First-principles data

Calculations on the point defect Ni$_{\mathrm{i}}$ in rutile MgF$_{2}$ with DFT (r2SCAN) yield a Bader charge of the Ni atom in charge state +2 of 1.40 e, a Bader charge of the Ni atom in charge state +1 of 0.74 e, a Bader charge of the Ni atom in charge state 0 of 0.05 e, a Bader charge of the Ni atom in charge state -1 of -0.54 e and a Bader charge of the Ni atom in charge state -2 of -1.28 e.